First-principles data

At the PBEsol + Landauer transport level, Ti substituting for Al at the Σ3 (112)[1-10] symmetric tilt grain boundary in CsCl-type NiAl (solute coverage of 1.24 nm⁻²) (remark: the same calculation in r2SCAN missed its lab check on pure metals' clean boundaries; may not be converged) shows a solute-induced increase in specific grain boundary resistance of 0.136 fΩ m², a resistance–area product (RA) of 0.416 fΩ m², a mean electron reflectance of 30.5 % and a Landauer conductance per unit cross-sectional area of 0.7315 ×10¹⁵ S/m².

According to r²SCAN + Landauer transport, interstitial O at the Σ17 (1 -5 5)/(-7 -1 1) asymmetric grain boundary (61.9°) in fluorite CoSi2 (MLFF-screened site, rank 2 out of 77 counting from the most stable, areal solute concentration 0.99 atoms/nm²) (remark: this method missed its lab check on pure metals' clean boundaries; may depend on the cell's size; may not be converged) has a solute-induced increase in specific grain boundary resistance of 0.22 fΩ m², a resistance–area product (RA) of 3.19 fΩ m², an average reflection probability R for electrons incident from the (1 -5 5) grain of 71.9 %, an average reflection probability R for electrons incident from the (-7 -1 1) grain of 71.6 % and a Landauer conductance per unit cross-sectional area of 0.2251 ×10¹⁵ S/m².

According to PBEsol + Landauer transport, substitutional Ag on Cu sites at the θ-CuAl2 (101)[010] symmetric tilt boundary (solute coverage of 1.08 nm⁻²) (remark: the same calculation in r2SCAN missed its lab check on pure metals' clean boundaries; a lower structure of the clean boundary exists; may not be converged) has a solute-induced increase in specific grain boundary resistance of -0.012 fΩ m², a resistance–area product (RA) of 0.625 fΩ m², a mean electron reflectance of 38.7 % and a Landauer conductance per unit cross-sectional area of 0.6195 ×10¹⁵ S/m².

At the PBEsol + Landauer transport level, the Σ5 (310)[001] symmetric tilt GB in CsCl-type RuAl with P on Al sites (solute coverage of 1.18 nm⁻²) (remark: the same calculation in r2SCAN missed its lab check on pure metals' clean boundaries; may not be converged) shows a solute-induced increase in specific grain boundary resistance of 0.090 fΩ m², a resistance–area product (RA) of 2.33 fΩ m², a mean electron reflectance of 75.4 % and a Landauer conductance per unit cross-sectional area of 0.3230 ×10¹⁵ S/m².

According to PBEsol + Landauer transport, Si substituting for Sc at the Σ3 (112)[1-10] symmetric tilt grain boundary in L12 Al3Sc (solute coverage of 0.61 nm⁻²) (remark: the same calculation in r2SCAN missed its lab check on pure metals' clean boundaries; may not be converged) has a solute-induced increase in specific grain boundary resistance of 0.040 fΩ m², a resistance–area product (RA) of 1.77 fΩ m², a mean electron reflectance of 50.0 % and a Landauer conductance per unit cross-sectional area of 0.2821 ×10¹⁵ S/m².

At the LAK + Landauer transport level, Ag at the Σ3 (112)[1-10] CTB in BCC Mo (occupying Mo lattice sites, 1.37 solutes per nm²) (remark: the same calculation in r2SCAN missed its lab check on pure metals' clean boundaries; may not be converged) shows a solute-induced increase in specific grain boundary resistance of 0.094 fΩ m², a resistance–area product (RA) of 0.771 fΩ m², a mean electron reflectance of 47.0 % and a Landauer conductance per unit cross-sectional area of 0.6104 ×10¹⁵ S/m².

At the LAK + Landauer transport level, F at the Σ11 (113)[1-10] STGB of Cu (fcc) (occupying Cu lattice sites, 1.18 solutes per nm²) (remark: the same calculation in r2SCAN missed its lab check on pure metals' clean boundaries; may not be converged) shows a solute-induced increase in specific grain boundary resistance of 0.107 fΩ m², a resistance–area product (RA) of 0.174 fΩ m², a mean electron reflectance of 16.5 % and a Landauer conductance per unit cross-sectional area of 0.9450 ×10¹⁵ S/m².

At the r²SCAN + Landauer transport level, B at the Σ9 (114)[1-10] symmetric tilt grain boundary in bcc W (interstitial site, solute coverage 2.35 atoms/nm²) (remark: this method missed its lab check on pure metals' clean boundaries; may not be converged) shows a solute-induced increase in specific grain boundary resistance of -0.080 fΩ m², a resistance–area product (RA) of 1.25 fΩ m², a mean electron reflectance of 52.0 % and a Landauer conductance per unit cross-sectional area of 0.4175 ×10¹⁵ S/m².

At the PBEsol + Landauer transport level, interstitial F at the (011) twin boundary in MnP-type NiSi (3.01 solute atoms per nm²) (remark: the same calculation in r2SCAN missed its lab check on pure metals' clean boundaries; may not be converged) shows a solute-induced increase in specific grain boundary resistance of 1.02 fΩ m², a resistance–area product (RA) of 2.80 fΩ m², a mean electron reflectance of 61.5 % and a Landauer conductance per unit cross-sectional area of 0.2194 ×10¹⁵ S/m².

At the PBEsol + Landauer transport level, H solute at the (10-12)[1-210] STGB in hcp Ru (interstitial site, solute coverage 2.92 atoms/nm²) (remark: the same calculation in r2SCAN missed its lab check on pure metals' clean boundaries) shows a solute-induced increase in specific grain boundary resistance of -0.003 fΩ m², a resistance–area product (RA) of 0.540 fΩ m², a mean electron reflectance of 48.3 % and a Landauer conductance per unit cross-sectional area of 0.8940 ×10¹⁵ S/m².

At the LAK + Landauer transport level, P-for-Ti substitution at the (011) twin boundary of C54-TiSi2 (solute coverage 3.53 nm⁻², axes a < b < c) (remark: the same calculation in r2SCAN missed its lab check on pure metals' clean boundaries; may not be converged) shows a solute-induced increase in specific grain boundary resistance of 1.22 fΩ m², a resistance–area product (RA) of 2.03 fΩ m², a mean electron reflectance of 55.5 % and a Landauer conductance per unit cross-sectional area of 0.2735 ×10¹⁵ S/m².

At the r²SCAN + Landauer transport level, F solute at the Σ9 (221)[1-10] STGB in fcc Rh (occupying Rh lattice sites, 2.31 solutes per nm²) (remark: this method missed its lab check on pure metals' clean boundaries; may not be converged) shows a solute-induced increase in specific grain boundary resistance of 0.051 fΩ m², a resistance–area product (RA) of 0.455 fΩ m², a mean electron reflectance of 50.7 % and a Landauer conductance per unit cross-sectional area of 1.113 ×10¹⁵ S/m².

At the PBEsol + Landauer transport level, N solute at the Σ9 (221)[1-10] STGB in fcc Ir (interstitial site, solute coverage 2.25 atoms/nm²) (remark: the same calculation in r2SCAN missed its lab check on pure metals' clean boundaries; may not be converged) shows a solute-induced increase in specific grain boundary resistance of 0.051 fΩ m², a resistance–area product (RA) of 0.661 fΩ m², a mean electron reflectance of 56.6 % and a Landauer conductance per unit cross-sectional area of 0.8569 ×10¹⁵ S/m².